PBEsol gives Ag_i× in AgAlO2 (space group I-42d) (32-atom cell, from the pure elements) a formation energy of 3.03 eV.
r2SCAN+rVV10 predicts that V_Zr× in ZrTi2NiSi4 (space group Pm) (32-atom cell, from the pure elements) has a formation energy of 3.28 eV.
r2SCAN+D3(BJ) predicts that Cu_i× in Ag5Hg4P8Cl5 (space group C2/m) (44-atom cell, from the pure elements) (remark: doubtful: it includes the strain energy of another functional's geometry) has a formation energy of 0.97 eV.
HSE06 gives V_Te× (site 1 of 3) in PdTa2Te6 (space group C2/m) (27-atom cell, from the pure elements) (remark: doubtful: it includes the strain energy of another functional's geometry) a formation energy of 2.68 eV.
PBEsol gives a neutral Nb vacancy (9-fold site) in Nb4Ru5Ir (space group P-1) (30-atom cell, from the pure elements) a formation energy of 3.33 eV.
r2SCAN gives a neutral Mg vacancy in Mg2FeO4 (space group Fddd) (28-atom cell, from the pure elements) (remark: doubtful) a formation energy of 6.91 eV.
r2SCAN+D3(BJ) predicts that V_Ru× in RuRh2Ga3 (space group P-3m1) (36-atom cell, from the pure elements) (remark: doubtful: it includes the strain energy of another functional's geometry) has a formation energy of 0.96 eV.
r2SCAN predicts that V_O× (3-fold site) in MgRh2BiO6 (space group R3) (40-atom cell, from the pure elements) has a formation energy of 3.34 eV.
r2SCAN gives a neutral Li vacancy (site 3 of 3) in Li2US3 (space group C2/m) (36-atom cell, from the pure elements) (remark: doubtful: it includes the strain energy of another functional's geometry) a formation energy of 2.21 eV.
PET-OMAD-S (machine-learned potential) predicts that V_Si× in YIrSi (space group Pnma) (24-atom cell, from the pure elements) has a formation energy of 3.06 eV.
PBEsol gives a neutral W vacancy in NbW (space group P4/nmm) (32-atom cell, W-rich) a formation energy of 3.89 eV.
r2SCAN+rVV10 predicts that S_Se× in CdAl2S3Se (space group P1) (35-atom cell, from the pure elements) has a formation energy of -0.47 eV.
HSE06 gives B_i× in Z-phase NbCrN (24-atom cell, from the pure elements) (remark: doubtful: it includes the strain energy of another functional's geometry) a formation energy of 1.60 eV.
r2SCAN gives Zn_Ga× (site 2 of 2) in ordered Mg2.5Zn0.5Ga2 (space group P4/mmm) (40-atom cell, from the pure elements) a formation energy of 0.07 eV.
HSE06 predicts that N_i× in Ta2CN (space group P-6m2) (32-atom cell, from the pure elements) (remark: doubtful: it includes the strain energy of another functional's geometry) has a formation energy of -0.89 eV.
rVV10 predicts that V_Te× (site 6 of 9) in Sc2Bi3SbTe9 (space group P1) (30-atom cell, from the pure elements) has a formation energy of 1.85 eV.
HSE06 gives a neutral In vacancy (site 1 of 5) in In5AlAs3Sb3 (space group Pm) (24-atom cell, from the pure elements) (remark: doubtful: it includes the strain energy of another functional's geometry) a formation energy of 3.47 eV.
optB88-vdW predicts that V_S× in ordered AgTe0.5S0.5 (space group Pc) (32-atom cell, from the pure elements) (remark: doubtful: it includes the strain energy of another functional's geometry) has a formation energy of 0.83 eV.
r2SCAN gives V_N× in LaRuNAs (space group P4/nmm) (32-atom cell, from the pure elements) a formation energy of 1.37 eV.
HSE06 predicts that a neutral La interstitial in La3Te2S (space group P-3m1) (24-atom cell, from the pure elements) (remark: doubtful: it includes the strain energy of another functional's geometry) has a formation energy of 3.76 eV.
LDA gives C_i× in Mn7P4 (space group P-6m2) (33-atom cell, P-rich) (remark: doubtful: it includes the strain energy of another functional's geometry) a formation energy of 1.54 eV.
PET-OMat-S (machine-learned potential) predicts that a neutral C interstitial in LaScNi10 (space group Pmmm) (24-atom cell, from the pure elements) has a formation energy of 1.24 eV.
PBEsol predicts that C_i× in TiNbGaC (space group P-6m2) (32-atom cell, from the pure elements) has a formation energy of 2.47 eV.
SCAN predicts that Zn_i× in Mg6ZnAl (space group C2/m) (32-atom cell, from the pure elements) (remark: doubtful: it includes the strain energy of another functional's geometry) has a formation energy of 0.70 eV.